Calculated properties

## CaBiO3 (R3)
MACE-MPA-0+D3(BJ) (machine-learned potential) results
ΔEf: -2.1 eV per atom